[PBE+D3] alpha-Si₃N₄, O_N defect (site 4 of 4), on 1 of 16 sublattice sites (remark: doubtful): net μ_spin per cell = 0.000 μB, maximum site-projected spin moment = 0.000 μB
[PBE+rVV10L] BaSr2Ti3O9 (space group Cmmm), neutral O vacancy (site 2 of 4), 30-atom cell (remark: doubtful: the moment doesn't fit the electron count, so bands are partly filled on this k-mesh): net μ_spin per cell = 1.197 μB, maximum site-projected spin moment = 0.187 μB
[PBEsol] TiSi2C3 (space group P63mc), N substituting for C (next to 4 Si), 16.7% N (remark: doubtful): net μ_spin per cell = 0.284 μB, maximum site-projected spin moment = 0.214 μB
[PBE] Ge2SSe, Sb substituting for S (site 1 of 2) in a sheet, 12.5% Sb (remark: doubtful): net μ_spin per cell = 0.500 μB, maximum site-projected spin moment = 0.057 μB
[AM05] La₂Ti₂O₇ (space group No. 36), vanadium-on-Ti substitution (site 2 of 2), on 1 of 8 sublattice sites: net μ_spin per cell = 1 μB, maximum site-projected spin moment = 0.828 μB
[r2SCAN] HfZrSi₂O₈ (space group No. 82), Cl_O defect (site 1 of 2), on 1 of 16 sublattice sites: net μ_spin per cell = 1 μB, maximum site-projected spin moment = 0.612 μB
[PBEsol] Ruddlesden–Popper K₂NiF₄, neutral Kᵢ defect, 28-site supercell (remark: doubtful): net μ_spin per cell = 0.085 μB, maximum site-projected spin moment = 1.418 μB
[PBE] hexagonal Na₃Bi (space group No. 194), neutral Va_Na defect (9-fold site), 24-site supercell (remark: doubtful): net μ_spin per cell = 0.474 μB, maximum site-projected spin moment = 0.080 μB
[PBEsol] PbCdSeTe (space group No. 160), neutral Pb_Te defect, 28-site supercell (remark: doubtful): net μ_spin per cell = 0.197 μB, maximum site-projected spin moment = 0.056 μB
[PBE] wolframite-type ZnWO₄, neutral W_Zn defect, 24-site supercell (remark: doubtful: the moment doesn't fit the electron count, so bands are partly filled on this k-mesh): net μ_spin per cell = 3.33 μB, maximum site-projected spin moment = 1.500 μB
[rev-vdW-DF2] rhombohedral CrCl3 (space group R-3), neutral Cr vacancy, 32-atom cell: net μ_spin per cell = 18 μB, maximum site-projected spin moment = 2.813 μB
[r2SCAN] GaAl2Sb3 (space group P3m1), Hg substituting for Al (site 1 of 4), 6.25% Hg (remark: doubtful: the moment doesn't fit the electron count, so bands are partly filled on this k-mesh): net μ_spin per cell = 0.556 μB, maximum site-projected spin moment = 0.065 μB
[PBEsol] Cd3SeS2 (space group Imm2), As substituting for S, 1 in 10 (remark: doubtful: it relaxed to a cell whose proportions differ from the given one's by over 8%): net μ_spin per cell = 0.291 μB, maximum site-projected spin moment = 0.055 μB
[PBE] CdZnSSe (space group No. 156), Ga_Zn defect, on 1 of 9 sublattice sites (remark: doubtful): net μ_spin per cell = 0.500 μB, maximum site-projected spin moment = 0.102 μB
[LDA] rock-salt RbH (space group No. 225), neutral Va_Rb defect, 32-site supercell (remark: doubtful: the moment doesn't fit the electron count, so bands are partly filled on this k-mesh): net μ_spin per cell = 0.657 μB, maximum site-projected spin moment = 0.047 μB
[WC] CdSeO₃ (space group No. 62), N_O defect (1-fold site), doped with 8.33% nitrogen: net μ_spin per cell = 1 μB, maximum site-projected spin moment = 0.680 μB
[PBEsol] NbCoTe₂, Mg_Co defect in a sheet, on 1 of 8 sublattice sites (remark: doubtful: the moment doesn't fit the electron count, so bands are partly filled on this k-mesh): net μ_spin per cell = 0.850 μB, maximum site-projected spin moment = 0.504 μB
[PBEsol] B₂SbAs (space group No. 115), neutral Va_As defect, 32-site supercell (remark: doubtful): net μ_spin per cell = 0.931 μB
[PBEsol] Ge₃Si₃N₈ (space group No. 174), Ga_Si defect, on 1 of 6 sublattice sites (remark: doubtful: the moment doesn't fit the electron count, so bands are partly filled on this k-mesh): net μ_spin per cell = 0.780 μB, maximum site-projected spin moment = 0.115 μB
[PBE] HfTi3O8 (space group C222), V substituting for Ti (site 1 of 2), 1 in 9: net μ_spin per cell = 1 μB, maximum site-projected spin moment = 1.028 μB
[LDA] InGa₃P₃As (space group No. 156), neutral Va_As defect, 32-site supercell (remark: doubtful): net μ_spin per cell = 0.000 μB, maximum site-projected spin moment = 0.000 μB
[r2SCAN] C, Li_C defect in a sheet, doped with 3.12% lithium: net μ_spin per cell = 3 μB, maximum site-projected spin moment = 0.315 μB
[PBE] Ga3AlN4 (space group Pm), C substituting for N (site 1 of 4), 12.5% C (remark: doubtful: the moment doesn't fit the electron count, so bands are partly filled on this k-mesh): net μ_spin per cell = 0.566 μB, maximum site-projected spin moment = 0.152 μB
[r2SCAN] hieratite (K₂SiF₆), neutral Va_K defect, 36-site supercell: net μ_spin per cell = 1 μB, maximum site-projected spin moment = 0.042 μB